* Ca2TiFeO6 (P4/mmm): r2SCAN+rVV10 calculated bandgap energy 0.00 eV
* SnSSe, sheet: HSE06 calculated bandgap energy 1.72 eV